r²SCAN gives In2MgSr3 [No. 123] a magnitude of C_Q(In) of 24.6 MHz and a highest ν_NQR(In) of 4.09 MHz.
r²SCAN predicts that PdSi2Y [No. 63] has an optical absorption per unit volume of a small spherical particle in water between 400 and 700 nm of 17 μm²/μm³ and an optical absorption per unit volume of a small spherical particle in water between 700 and 1350 nm of 7.0 μm²/μm³.
r2SCAN+rVV10 predicts that Cl6Cs2Li2Sn [No. 12] has an energy separation between the two highest valence bands of 1.63 eV.
r²SCAN gives Ge2InLa4 [No. 122] a DOS(E_F) of 0.99 per eV per atom.
r2SCAN+rVV10 predicts that Ag3Br2Cl6Tc [No. 12] has a saturation magnetisation μ_0M_s of 0.081 T and a degree of spin polarisation at the Fermi energy of 94 %.
r2SCAN+rVV10 predicts that BiTe2 [C2/m] has a hole DOS mass m_dh of 0.41 m_0, an effective density of states in the valence band at room temperature of 6.6e+18 cm^-3 and an energy separation between the two highest valence bands of 0.15 eV.
r²SCAN predicts that Ag2Sn2Sr [No. 139] has an avg. Bader vol. (Sr) of 21.2 Å3, an avg. Bader vol. (Ag) of 26.0 Å3 and an avg. Bader vol. (Sn) of 27.9 Å3.
r²SCAN gives Al2IrLaPt [No. 129] a volume per atom of 19.1 A^3/atom.
r2SCAN+U gives Mn7O14Si3 [No. 4] a NN Si–O separation of 1.60 Å and a NN Mn–O separation of 1.84 Å.
r²SCAN gives La5PtRu2 [No. 140] a CIELAB lightness L* of 81, a CIE a* of -1, a b* (CIELAB color) of 3 and a colour coordinate C* (CIELAB) of 3.
r2SCAN+U predicts that Np3O12PbTl2 [No. 12] has a net spin moment μ_S from a spin-orbit calculation of 0.94 μB per formula unit.
r2SCAN+U gives Zn2Ta2VO8 [C2/c] an effective hole mass parallel to b of 4.2 m_0.
r²SCAN predicts that Ir-193 Moessbauer spectrometry of IrNi5 [No. 8] has an iridium isomer shift referenced to metallic iridium of 1.10 mm/s.
r²SCAN gives Ga5Pt2Sc4 [No. 10] (remark: metallic, and in good metals electrons carry most of the heat) a ratio of bulk modulus to shear modulus of 1.94, a longitudinal speed of sound of 4.61 km/s, a shear sound velocity of 2.55 km/s, a mean sound velocity v_m of 2.84 km/s, a Debye characteristic temperature of 321 K and a κ_L,min of 0.78 W m⁻¹ K⁻¹.
r²SCAN predicts that L12 ZrRh3 [Pm-3m] has a rigidity modulus of 121 GPa, an elastic modulus of 308 GPa, a Poisson's ratio σ of 0.28, a theoretical density of 10.9 g/cm3, a bulk modulus under hydrostatic loading of 230 GPa and a Ranganathan–Ostoja-Starzewski anisotropy index of 0.39.
r²SCAN predicts that CsCl-type neptunium monoarsenide has a λ_dip (reflectance) of 390 nm and a reflectance at the dip minimum of 39 %.